Calculated properties

r²SCAN gives the recoil ejection of SiF from the surface of Si(110) with one Si-H bond per outermost atom, of which 4.8 per nm² are converted to Si-F (center-of-mass impulse on SiF along the outward normal, with its Si atom 1.29 Å below the highest atom and 3 Si-Si bonds to the substrate, cell area 1.25 nm², T = 0 K) a pre-kick average length of its Si-Si surface bonds of 2.35 Å, a Si-F interatomic distance within the group, before the kick of 1.62 Å and an initial net Bader charge of the group of 0.02 e.